RPBE//r²SCAN+rVV10 gives a neutral C atom on P's site in InP(001)-(2×2), H-covered (one hydrogen bonded to each dimer, in-plane cell area 1.39 nm²) (remark: r2SCAN+rVV10 missed its lab check; a carrier lies partly on the slab's underside) a segregation energy from the ninth atomic layer to the top atomic layer (a covered site) (negative if favourable) of -0.78 eV, a segregation energy from the ninth atomic layer to the top atomic layer (a threefold site next to one anion) (negative if favourable) of -0.12 eV, a segregation energy from the ninth atomic layer to the third atomic layer (negative if favourable) of -0.38 eV, a segregation energy from the ninth atomic layer to the fifth atomic layer (negative if favourable) of -0.13 eV and a segregation energy from the ninth atomic layer to the seventh atomic layer (negative if favourable) of -0.09 eV.